Crystal & System & Theory & Remark & Direct MPE hole capture cross section at room temperature (initial charge -3) [cm²] \\
\hline
monoclinic HfO$_2$ & H–Mg complex (H$_\text{i}$–Mg$_\text{Hf}$), net spin 1 μB at charge -2 and 0 μB at charge -3, in a metastable form at charge -2 & r2SCAN + one-dimensional multiphonon theory with HSE06 coupling & one charge is never the lowest (negative U); the pair isn't bound at some charges; one vibration describes it poorly; the host also self-traps holes; other routes probably dominate; such values missed their lab check badly, and real capture can be far faster & 1.8e-16 \\